Calculated properties

Formula; Symmetry; Theory; Result
PbAgO₂; P4/mmm, No. 123; HSE06; "density of electronic states g(E) within roughly 0.2 eV on either side of the Fermi level 0.151 states/eV per atom; average electron speed at the Fermi level 8.951 10⁵ m/s; VRH shear modulus G 41.40 GPa; E_Hill 110.0 GPa; C11 253.3 GPa; C12 110.1 GPa"
SrCu3Si2; P6/mmm; PBEsol; formation energy per atom -0.2 eV atom⁻¹